First-principles data

| compound | symmetry | case | theory | calculated band-gap energy [eV] |
|---|---|---|---|---|
| Ta2WRu2 | I4mm | on the lattice of Ta2WMo2 | HSE06 hybrid DFT | 0.00 |
| NaCl-type HfC | - | +3% biaxial strain in the (111) plane | GW (G₀W₀@PBE) | 0.00 |
| tetragonal Rb2GeF4Br2 | No. 139 | - | r²SCAN+SOC | 4.31 |
| trigonal YHf2N3 | No. 164 | +2% uniaxial strain along [0001], other dimensions held | HSE06 hybrid DFT | 0.00 |
| BaSeI | Immm | - | DFT (PBEsol) | 2.04 |
| monoclinic La4GaPS2 | No. 10 | - | HSE06 hybrid DFT | 0.00 |
| chalcopyrite BeSiN2 | No. 122 | - | GW (G₀W₀@HSE06) | 5.37 |
| tetragonal HfZr2Ru3 | No. 123 | -1.5% uniaxial strain along [001] | HSE06 hybrid DFT | 0.00 |